Computed values

Q: What does transition-state theory on rev-vdW-DF2//r2SCAN+rVV10 give for the reaction O-H* + NbF5 → O-NbF4* + HF (first ligand exchange) on hydroxylated monoclinic-phase HfO2(-111) at 2.3 terminal plus 2.3 bridging OH per nm² (1.31 nm² supercell) (remark: r2SCAN+rVV10 missed its lab check on barriers; other bonds change too; the products lie above the transition state)?
A: The log10 of the first-order rate constant in s⁻¹ for barrier crossing from the adsorbed state at 100 °C is 0.7, the log10 of the first-order rate constant in s⁻¹ for barrier crossing from the adsorbed state at 200 °C is 3.3, the log10 of the first-order rate constant in s⁻¹ for barrier crossing from the adsorbed state at 300 °C is 5.0 and the log10 of the first-order rate constant in s⁻¹ for barrier crossing from the adsorbed state at 400 °C is 6.1.

Q: What does transition-state theory on HSE06-D3(BJ)//r2SCAN+rVV10 give for the reaction PH2C(CH3)3(g) → PH2* + C(CH3)3* (dissociative adsorption; PH2 goes to the Ge rest atom and C(CH3)3 to the Ge adatom) at an adatom and the nearest rest atom (bare Ge and bare Ge) on clean Ge(111)-2×2 with adatoms (1.66 nm² cell) (remark: r2SCAN+rVV10 missed its lab check on barriers)?
A: The log₁₀ of the first-order rate constant for reaction from the adsorbed state, in s⁻¹, at 300 °C is -2.1, the log₁₀ of the first-order rate constant for reaction from the adsorbed state, in s⁻¹, at 400 °C is 0.1 and the log₁₀ of the first-order rate constant for reaction from the adsorbed state, in s⁻¹, at 500 °C is 1.7.

Q: What does transition-state theory on ωB97M-V//r2SCAN+rVV10 with a CCSD(T) cluster correction give for the reaction Si-H* + SiH3(NiPr2) → Si-SiH3* + HNiPr2 (ligand exchange on a hydrogen-ended surface) on Si(110) whose outermost Si atoms each hold one H (1.25 nm² surface cell) (remark: not checked against measurements)?
A: The log₁₀ of the first-order rate constant for reaction from the adsorbed state, in s⁻¹, at 100 °C is -6.1, the log₁₀ of the first-order rate constant for reaction from the adsorbed state, in s⁻¹, at 200 °C is -2.2, the log₁₀ of the first-order rate constant for reaction from the adsorbed state, in s⁻¹, at 300 °C is 0.2 and the log₁₀ of the first-order rate constant for reaction from the adsorbed state, in s⁻¹, at 400 °C is 2.0.

Task: estimate the transition-state theory on ωB97M-V//r2SCAN+rVV10 result for the reaction O-H* + ZnEt2 → O-ZnEt* + C2H6 (first ligand exchange) on GaAs(110) with OH on every surface Ga and H on every surface As, one per atom (1.35 nm² surface cell) (remark: r2SCAN+rVV10 missed its lab check on barriers).
Answer: log₁₀ of the first-order rate constant for reaction from the adsorbed state, in s⁻¹, at 300 °C 5.0 and log₁₀ of the first-order rate constant for reaction from the adsorbed state, in s⁻¹, at 400 °C 6.0

Task: estimate the transition-state theory on rev-vdW-DF2//r2SCAN+rVV10 result for the reaction Al-O-H* + SiCl4 → Al-O-SiCl3* + HCl (next cycle's ligand exchange; following O-H* + AlMe3 → O-AlMe2* + CH4 and then O-AlMe2* + H2O → O-AlMe(OH)* + CH4 and then O-AlMe(OH)* + H2O → O-Al(OH)2* + CH4; the grafted Al is bonded to one O and one OH of the surface) on α-cristobalite SiO2(101) with 4.9 single silanols per nm² (1.63 nm² cell) (remark: r2SCAN+rVV10 missed its lab check on barriers; a barrierless path may exist; the starting surface has a lower form).
Answer: log10 of the first-order rate constant in s⁻¹ for barrier crossing from the adsorbed state at 300 °C 9.0 and log10 of the first-order rate constant in s⁻¹ for barrier crossing from the adsorbed state at 400 °C 9.3

Task: estimate the transition-state theory on HSE06-D3(BJ)//r2SCAN+rVV10 result for the reaction F* + H* → HF(g) (recombinative desorption) at facing atoms of two dimer rows (Si-F and Ge-H) on otherwise H-terminated Si(001)-(2×1) (2.36 nm² supercell) (remark: r2SCAN+rVV10 missed its lab check on barriers; a state with two lone dangling bonds may have a lower, spin-polarized form).
Answer: base-10 logarithm of the rate constant in s⁻¹ for crossing the activation barrier at 400 °C -8.6, base-10 logarithm of the rate constant in s⁻¹ for crossing the activation barrier at 600 °C -3.6, base-10 logarithm of the rate constant in s⁻¹ for crossing the activation barrier at 800 °C -0.4 and base-10 logarithm of the rate constant in s⁻¹ for crossing the activation barrier at 1000 °C 1.8

Q: What does transition-state theory on HSE06-D3(BJ)//r2SCAN+rVV10 give for the ligand transfer F* + GaCl3 → Cl* + GaFCl2, which hands Cl to a top Al atom (originally bonded to 2 O and 2 F) on fluorinated α-Al2O3(0001), with 10.2 F per nm² (1.37 nm² cell) (remark: r2SCAN+rVV10 missed its lab check on barriers; a higher saddle may lie on the way; the products lie above the transition state; the starting site has a lower form)?
A: The log10 of the first-order rate constant in s⁻¹ for reaction of the adsorbed reactant at 150 °C is 6.2, the log10 of the first-order rate constant in s⁻¹ for reaction of the adsorbed reactant at 250 °C is 7.4 and the log10 of the first-order rate constant in s⁻¹ for reaction of the adsorbed reactant at 350 °C is 8.2.

Task: estimate the transition-state theory on r2SCAN+rVV10 result for the reaction C5H5* → C5H4* + H* (ligand's decomposition on a metal; following CpH → C5H5* + H) on clean (111) surface of Al (1.10 nm² surface cell) (remark: a lower path may exist).
Answer: log₁₀ of the first-order rate constant for barrier crossing at 100 °C, in s⁻¹ -11.7, log₁₀ of the first-order rate constant for barrier crossing at 200 °C, in s⁻¹ -6.4, log₁₀ of the first-order rate constant for barrier crossing at 300 °C, in s⁻¹ -2.9 and log₁₀ of the first-order rate constant for barrier crossing at 400 °C, in s⁻¹ -0.4